* LaCsSe2 (R-3m): LAK (remark: doubtful: it includes the strain energy of another functional's geometry) E_f -2.07 eV atom⁻¹